Calculated properties

ScHfRuCo (F-43m), (110) slab, 8.9 Å film by HSE06 hybrid DFT → work function 4.17 eV
PdPt3Ge2 (Pmc21), (010) slab, 15.2 Å film by r2SCAN meta-GGA → work function 4.92 eV
V4NiGa (Cmmm), (100) slab, 3.9 Å film by HISS → work function 4.16 eV
Ca3YHf2As6 (C2/m), (010) slab, 17.8 Å film by r2SCAN meta-GGA → work function 4.65 eV
TiRh3, slab model of the (111) surface, about 13 Å thick, with Co for the outermost Rh by r2SCAN meta-GGA (remark: doubtful) → work function 4.75 eV
CuSO4 (P-42c), (101) slab, 11.8 Å film by r2SCAN meta-GGA → work function 7.89 eV
Ti4CP2N (P-3m1), (11-20) slab, 6.3 Å film by r2SCAN meta-GGA → work function 4.16 eV
TaFeSi (Pnma), (100) surface, 9.2 Å film by HSE06 hybrid DFT (remark: doubtful) → work function 4.92 eV